Formula	System	Method	Remark	Result
Si₂₂C₂₂O₃₃H₆₆ model of organosilicate glass (SiCOH) with a methyl-to-silicon ratio of 1	reaction Si-O + HBr → Si-Br + H-O of one molecule with one Si-O bond, local geometry of one 1.65 Å bond selected for low product-state energy: target Si linked to 3 O and 1 C, outgoing O to 2 Si with a bridging angle of 128°	r²SCAN+rVV10	barely checked against measurements; the glass is a bond-switching model; probably about 0.2 eV too low, to judge by coupled cluster on molecules	transition-state energy (relative to the free gas and the empty glass) 1.08 eV; activation barrier (from the molecule's lowest state beside the bond) 1.26 eV
amorphous SiO₂ surface with an OH density of 4.1 nm⁻²	reaction O-H* + Ru(PhEt)(Et-chd) → O-Ru(PhEt)(Et-chd·H)* (Ru(PhEt)(Et-chd) = (1-ethyl-1,4-cyclohexadiene)(ethylbenzene)ruthenium) at a full inhibitor layer of acetic acid (bound by AcOH + OH* → C2H3O2* + H2O; 3.4 per nm²), less one molecule per cell,, cell footprint 1.45 nm²	optB88-vdW//r²SCAN+rVV10	not checked against measurements; a spectator ligand has slipped on or left its metal; an unconfirmed saddle; one patch of a glass that a learned potential made; the slab has a lower form	transition-state energy (relative to the separated reactants) 0.40 eV; shift of the transition-state energy by the inhibitor (inhibited less uninhibited surface, each at its best site) 1.57 eV
a-Si₃N₄ with 4.3 NH₂/nm² and 4.3 NH/nm²	reaction C11H19O2* + H2 → Hthd + H* at a full inhibitor layer of 2,2,6,6-tetramethyl-3,5-heptanedione (enol) (bound by Hthd + NH2* → C11H19O2* + NH3; 1.7 per nm²), cell footprint 1.16 nm²	r²SCAN+rVV10	this method missed its lab check on layers' densities and losses; crowded by its periodic images; its edge-sharing tetrahedra may be unusually reactive; one patch of a glass that a learned potential made; the slab has a lower form	transition-state energy (relative to the separated reactants) 1.84 eV; largest barrier from a minimum on the path itself 1.72 eV
bare Ru(0001) surface	reaction Ru(EtCp)2 → C14H17Ru* + H* (by C-H scission; Ru(EtCp)2 = bis(ethylcyclopentadienyl)ruthenium) at a full inhibitor layer of 3-hexyne (bound by hexyne → C6H9* + ½ H2; 3.2 per nm²), cell footprint 1.57 nm²	r²SCAN+rVV10	not checked against measurements; an unconfirmed saddle	transition-state energy (relative to the separated reactants) 1.21 eV; activation barrier (from the adsorbed state) 1.98 eV; shift of the transition-state energy by the inhibitor (inhibited less uninhibited surface, each at its best site) 3.50 eV
amorphous Al₂O₃ surface with an OH density of 7.2 nm⁻²	reaction Mo(CO)6 → Mo(CO)5* + CO at a full inhibitor layer of bis(dimethylamino)dimethylsilane (bound by SiMe2(NMe2)2 + H* → SiC4H12N* + C2H7N; 1.8 per nm²), less one molecule per cell,, cell footprint 1.11 nm²	HSE06-D3(BJ)//r²SCAN+rVV10	not checked against measurements; an unconfirmed saddle; one patch of a glass that a learned potential made; the slab has a lower form	transition-state energy (relative to the separated reactants) 0.29 eV; activation barrier (from the adsorbed state) 1.15 eV
amorphous HfO₂ surface with an OH density of 6.7 nm⁻²	reaction O-H* + HfI4 → O-HfI3* + HI at a full inhibitor layer of bis(dimethylamino)dimethylsilane (bound by SiMe2(NMe2)2 + H* → SiC4H12N* + C2H7N; 1.7 per nm²), less one molecule per cell,, cell footprint 1.19 nm²	rev-vdW-DF2//r²SCAN+rVV10	not checked against measurements; from a constrained structure, not a true saddle; one patch of a glass that a learned potential made; the top may be a constrained point on the way into the layer	transition-state energy (relative to the separated reactants) -0.81 eV; shift of the transition-state energy by the inhibitor (inhibited less uninhibited surface, each at its best site) 0.92 eV
hydroxylated m-ZrO₂(1̄11) with 4.5 × 10¹⁴ bridging OH/cm²	reaction Ru(tmm)(CO)3 → Ru(tmm)(CO)2* + CO (Ru(tmm)(CO)3 = tricarbonyl(trimethylenemethane)ruthenium) at a full inhibitor layer of acetylacetone (enol) (bound by Hacac + OH* → C5H7O2* + H2O; 3.0 per nm²), cell footprint 1.33 nm²	ωB97M-V//r²SCAN+rVV10	not checked against measurements; from a constrained structure, not a true saddle	transition-state energy (relative to the separated reactants) 3.56 eV; activation barrier (from the adsorbed state) 4.08 eV; shift of the transition-state energy by the inhibitor (inhibited less uninhibited surface, each at its best site) 2.87 eV
bare W(110) surface	reaction C3H9Si* + H2O → C3H10Si + OH* at a full inhibitor layer of chlorotrimethylsilane (bound by SiMe3Cl → SiC3H9* + Cl*; 2.0 per nm²), cell footprint 1.48 nm²	optB88-vdW//r²SCAN+rVV10	r2SCAN+rVV10 missed its lab check on layers' densities and losses; the products lie above the transition state	transition-state energy (relative to the separated reactants) -0.12 eV